Simulation summary

diamond cubic elemental silicon [Fd$\bar{3}$m], Te$_{\mathrm{Si}}$ by HSE06 hybrid DFT (remark: shallow levels aren't counted) → highest stable charge state q$_{max}$ 2 e, lowest stable charge state 0 e
carbon (C) [Fd$\bar{3}$m], S$_{\mathrm{C}}$–V$_{\mathrm{C}}$ complex by HSE06 hybrid DFT (remark: shallow levels aren't counted) → highest stable charge state q$_{max}$ 0 e, lowest stable charge state -2 e